First-principles data

Compound  Symmetry  Functional  Remark  Formation energy from the elements [eV atom⁻¹]
spinel MgO4Rh2  Fd-3m  optB88-vdW  doubtful: it includes the strain energy of another functional's geometry  -1.59
zinc cadmium oxide (Zn3CdO4)  P-43m  MACE-MPA-0+D3(BJ) (machine-learned potential)  -  -1.45